Compound, Symmetry, Method, Volume per atom [Å³ per atom]
FeCoLiO4, Imma, r2SCAN+U, 9.2